SrTeSe (space group Cc)
functional: GGA-PBEsol
enthalpy of mixing ΔH_mix from the C2/c end members SrSe₂ and SrTe₂: 19.62 meV atom⁻¹